crystal  symmetry  system  experiment  theory  remark  result
HfSn4Se10  P-3m1  +1.5% biaxial strain in the (0001) plane  -  rev-vdW-DF2  doubtful: the gap is so narrow that the bands may be inverted  hole mass (harmonic mean over directions) 0.489 m_e
MnPdNiGa  I-4m2  +2% biaxial strain in the (001) plane, other dimensions held  -  DFT-PBEsol  -  mean distance to the nearest neighbour 2.631 Å; shortest distance from Ga to its first shell of neighbours 2.631 Å; longest distance from Ga to its first shell of neighbours 2.752 Å
InGaWO6  P-31c  -0.5% uniaxial strain along [0001]  -  DFT-r2SCAN  -  volume 11.4 Å³/atom
alpha-Ta2C  P-3m1  -  -  DFT-r2SCAN  -  bulk modulus 273 GPa
Mg2SnTe4  I-42m  -  -  SevenNet-l3i5+D3(BJ) (machine-learned potential)  doubtful: it relaxed to a cell whose proportions differ from the given one's by over 8%  formation energy -0.48 eV/atom
Co4ZnGa3  P4/mmm  -  -  HISS  -  lowest optical phonon at the zone centre (negative if imaginary) 108.3 cm⁻¹
ordered AlP0.5As0.5  Pmn2_1  -  -  vdW-DF-cx  -  hole mass (harmonic mean over directions) 0.389 m_e
γ-TiAl  -  -  -  PET-OMAD-S (machine-learned potential)  -  volume 15.8 Å³/atom
Ti2Mo5Co  Pmmm  -  -  PET-OMat-S (machine-learned potential)  -  volume 15.2 Å³/atom
C6H3F3  C2/c  at 3 GPa  -  HSE06+D3  doubtful  hole mass (harmonic mean over directions) 2.788 m_e
C14H12F4Br2N2  P21/c  -  -  PET-MAD-S 1.6+D3(BJ) (machine-learned potential)  without LO-TO splitting  highest zone-center phonon 3165 cm-1
Re3Ge  Pm-3n  -  -  rev-vdW-DF2  -  lowest optical phonon at the zone centre (negative if imaginary) -66.62 cm⁻¹
Pb2RuTaO6  P4/mmm  at 10 GPa  -  DFT-HSE06  -  magnetic moment 0.10 μB/atom
33R-SiC  -  +2.4% biaxial strain in the (10-10) plane  -  PET-OMAD-S (machine-learned potential)  -  energy relative to the unstrained cell 18.62 meV/atom; mean in-plane stress, positive in tension 11.57 GPa
HfTiLiCuSn4  Pmm2  -  -  DFT-r2SCAN  -  density 8.235 g/cm³; mean distance to the nearest neighbour 2.786 Å; lattice constant a 4.103 Å; lattice constant b 4.122 Å; lattice constant c 9.199 Å; mean distance from the Ti site to its 12 nearest neighbours 3.029 Å
TaSe2  R3m  at 6 GPa  TaSe2 (phase not stated) at ambient pressure: bulk modulus = 44 GPa  HSE06+D3(BJ)  -  bulk modulus 97 GPa